- Ag4Hf2S4TeSe (space group Cm): DFT (LDA) (remark: doubtful: it includes the strain energy of another functional's geometry) ΔE_mix vs. C2/m Ag2HfS2Se and C2/m Ag2HfS2Te 7.100 meV/atom